First-principles data

[r2SCAN + Boltzmann transport with a constant mean free path] Ni2TaAl (Fm-3m), r2SCAN-optimized geometry (remark: this method missed its lab check; the lattice has imaginary phonons at 295 K in one or more functionals): Hall carrier concentration n_H at 295 K (from the magnitude of the mean R_H) = 2.23 ×10²² cm⁻³, Hall-effect mobility at 295 K per nm of carrier mean free path = 2.33 cm2/V·s
[LAK + Boltzmann transport with a constant mean free path] ScOsGe (P-62m), r2SCAN-optimized geometry (remark: the same calculation in r2SCAN missed its lab check; may not be converged; so anisotropic that a polycrystal's value can lie far from the mean; numerically unsure, as it hardly conducts in one direction): Hall carrier concentration n_H at 295 K (from the magnitude of the mean R_H) = 0.551 ×10²² cm⁻³
[r2SCAN + Boltzmann transport with a constant mean free path] L12 Al3Lu, r2SCAN-optimized geometry (remark: this method missed its lab check): Hall carrier concentration n_H at 295 K (from the magnitude of the mean R_H) = 7.06 ×10²² cm⁻³, Hall-effect mobility at 295 K per nm of carrier mean free path = 0.667 cm2/V·s
[PBEsol + Boltzmann transport with a constant mean free path] La2Ir7 (R-3m), r2SCAN-optimized geometry (remark: the same calculation in r2SCAN missed its lab check): Hall carrier concentration n_H at 295 K (from the magnitude of the mean R_H) = 3.17 ×10²² cm⁻³, Hall-effect mobility at 295 K per nm of carrier mean free path = 1.24 cm2/V·s
[r2SCAN+SOC + Boltzmann transport with a constant mean free path] Zr2Rh (I4/mcm), r2SCAN structure (remark: the same calculation in r2SCAN missed its lab check; the lattice has imaginary phonons at 295 K in one or more functionals): Hall carrier concentration n_H at 295 K (from the magnitude of the mean R_H) = 28.3 ×10²² cm⁻³, Hall-effect mobility at 295 K per nm of carrier mean free path = 0.197 cm2/V·s
[LAK + Boltzmann transport with a constant mean free path] NiPdAs (P-62m), r2SCAN-optimized geometry (remark: the same calculation in r2SCAN missed its lab check): Hall carrier concentration n_H at 295 K (from the magnitude of the mean R_H) = 40.7 ×10²² cm⁻³, Hall-effect mobility at 295 K per nm of carrier mean free path = 0.116 cm2/V·s
[LAK + Boltzmann transport with a constant mean free path] RhSn2 (Cmce), r2SCAN-optimized geometry with lattice parameters b < c < a (remark: the same calculation in r2SCAN missed its lab check; so anisotropic that a polycrystal's value can lie far from the mean): Hall carrier concentration n_H at 295 K (from the magnitude of the mean R_H) = 1.32 ×10²² cm⁻³, Hall-effect mobility at 295 K per nm of carrier mean free path = 2.08 cm2/V·s
[r2SCAN+SOC + Boltzmann transport with a constant mean free path] SrAu5 (P6/mmm), r2SCAN-optimized geometry (remark: the same calculation in r2SCAN missed its lab check): Hall carrier concentration n_H at 295 K (from the magnitude of the mean R_H) = 1.95 ×10²² cm⁻³, Hall-effect mobility at 295 K per nm of carrier mean free path = 2.21 cm2/V·s
[HSE06 + Boltzmann transport with a constant mean free path] HfCuGe2 (P4/nmm), r2SCAN-optimized geometry (remark: the same calculation in r2SCAN missed its lab check): Hall carrier concentration n_H at 295 K (from the magnitude of the mean R_H) = 1.49 ×10²² cm⁻³, Hall-effect mobility at 295 K per nm of carrier mean free path = 3.06 cm2/V·s
[HSE06 + Boltzmann transport with a constant mean free path] IrIn2 (Fddd), r2SCAN-relaxed structure, a < b < c (remark: the same calculation in r2SCAN missed its lab check): Hall carrier concentration n_H at 295 K (from the magnitude of the mean R_H) = 5.73 ×10²² cm⁻³, Hall-effect mobility at 295 K per nm of carrier mean free path = 0.759 cm2/V·s
[r2SCAN + Boltzmann transport with a constant mean free path] La3B2N4 (Immm), r2SCAN structure, axes a < b < c (remark: this method missed its lab check; so anisotropic that a polycrystal's value can lie far from the mean): Hall carrier concentration n_H at 295 K (from the magnitude of the mean R_H) = 1.73 ×10²² cm⁻³, Hall-effect mobility at 295 K per nm of carrier mean free path = 0.807 cm2/V·s
[LAK + Boltzmann transport with a constant mean free path] Ba3Pt4Al4 (Cmcm), r²SCAN meta-GGA geometry, axes labelled c, a, b from longest to shortest (remark: the same calculation in r2SCAN missed its lab check): Hall carrier concentration n_H at 295 K (from the magnitude of the mean R_H) = 2.01 ×10²² cm⁻³, Hall-effect mobility at 295 K per nm of carrier mean free path = 1.10 cm2/V·s